DFT results

PET-OMat-S (machine-learned potential) predicts that In substituting for Hg in AgCuHgSiSe4 (I-4) (1 in 4) has a substitutional energy of -0.31 eV.
r2SCAN+D3(BJ) gives the point defect $\mathrm{Sb_{S}}$ in MoSTe (Pnma, orthorhombic) (1 in 8) a substitutional energy of 2.49 eV.
r2SCAN+rVV10 gives the point defect $\mathrm{Si_{Zn}}$ in zinc-blende ZnS (1 in 16) a substitutional energy of 3.58 eV.
r2SCAN+SOC gives the point defect $\mathrm{Se_{Te}}$ (site 1 of 2) in Pd$_{13}$Te$_{3}$ (Fd-3m, cubic) (1 in 6) (remark: doubtful: it includes the strain energy of another functional's geometry) a substitutional energy of 0.34 eV.
PBEsol gives Sn substituting for P (site 2 of 3) in In4Al2P3As3 (Pmm2) (1 in 6) a substitutional energy of 1.84 eV.
PBEsol predicts that Si substituting for W in wolframite-type MgWO4 (P2/c) (1 in 4) (remark: doubtful) has a substitutional energy of 3.50 eV.
HSE06 gives the point defect $\mathrm{Nb_{V}}$ (site 2 of 4) in HfTa$_{3}$V$_{4}$C$_{8}$ (Pm, monoclinic) (1 in 8) (remark: doubtful: it includes the strain energy of another functional's geometry) a substitutional energy of -0.33 eV.
r2SCAN+rVV10 gives Mn substituting for Bi in Bi2Ge3O9 (P63/m) (1 in 4) a substitutional energy of -0.12 eV.
PBEsol gives the point defect $\mathrm{Ni_{Cu}}$ (site 1 of 2) in LaCu$_{6}$In$_{6}$ (C2/m, monoclinic) (1 in 12) a substitutional energy of -0.16 eV.
HSE06 gives the point defect $\mathrm{Na_{Cu}}$ in cuprite cuprous oxide (1 in 16) a substitutional energy of -1.17 eV.
r2SCAN+rVV10 predicts that the point defect $\mathrm{Ga_{Al}}$ in Ta$_{2}$MoAlN$_{2}$ (P4/nmm, tetragonal) (1 in 8) (remark: doubtful: it includes the strain energy of another functional's geometry) has a substitutional energy of 0.41 eV.
vdW-DF-cx predicts that In substituting for Si in La2Ni2GeSi (P4mm) (1 in 4) (remark: doubtful: it includes the strain energy of another functional's geometry) has a substitutional energy of 0.97 eV.
r2SCAN-L predicts that the point defect $\mathrm{Cu_{Ni}}$ in NiAl$_{7}$ (Fm-3m, cubic) (1 in 4) has a substitutional energy of 0.63 eV.
r2SCAN+rVV10 predicts that the point defect $\mathrm{Co_{Pt}}$ in Ti$_{2}$Pt (I4/mmm, tetragonal) (1 in 9) has a substitutional energy of 1.77 eV.
SOGGA predicts that Se substituting for S in Y4SnN2S (P-6m2) (1 in 4) (remark: doubtful: it includes the strain energy of another functional's geometry) has a substitutional energy of 0.70 eV.
r2SCAN gives the point defect $\mathrm{S_{Te}}$ in SrPdTe (P6$_{3}$/mmc, hexagonal) (1 in 18) a substitutional energy of -0.06 eV.
r2SCAN gives As substituting for Fe in L10 NiFe (P4/mmm) (1 in 16) a substitutional energy of 0.07 eV.
PBEsol gives As substituting for Te (site 3 of 4) in Cd3SeTe2 (Cm) (1 in 12) a substitutional energy of 1.42 eV.
r2SCAN+rVV10 gives the point defect $\mathrm{Cl_{Se}}$ (site 7 of 7) in Sn$_{3}$PtSSe$_{7}$ (P1, triclinic) (1 in 14) a substitutional energy of -0.59 eV.
PBEsol gives the point defect $\mathrm{Al_{Ge}}$ in GeSi$_{4}$C$_{4}$Sn (Cm, monoclinic) (1 in 5) a substitutional energy of 0.30 eV.
LDA gives the point defect $\mathrm{Bi_{In}}$ in InSiTe$_{3}$ (P-31m, trigonal) (1 in 6) (remark: doubtful: it includes the strain energy of another functional's geometry) a substitutional energy of 0.34 eV.
PBEsol predicts that O substituting for N (site 8 of 8) in Hf2Zr5TaN8 (P1) (1 in 16) has a substitutional energy of -1.64 eV.
HSE06 gives the point defect $\mathrm{S_{P}}$ (next to 1 Al and 3 In) in InAl$_{3}$P$_{2}$As$_{2}$ (P3m1, trigonal) (1 in 18) (remark: doubtful: it includes the strain energy of another functional's geometry) a substitutional energy of 0.49 eV.
PET-MAD-S 1.6 (machine-learned potential) gives the point defect $\mathrm{Y_{Sr}}$ in SrTaNO$_{2}$ (I4cm, tetragonal) (1 in 8) a substitutional energy of -0.05 eV.